DFT results

- Na2SrNpBr8 [P2/m, No. 10]: r²SCAN+rVV10 electron effective mass 22.00 m0